Q: What does LDA give for Tl2SBr2Cl4 (space group I4/mmm, tetragonal) (remark: doubtful: the cell and its end members may not have kept one structure)?
A: The mixing enthalpy with respect to Fm-3m Tl2SCl6 and Fm-3m Tl2SBr6 is 1.801 meV atom⁻¹.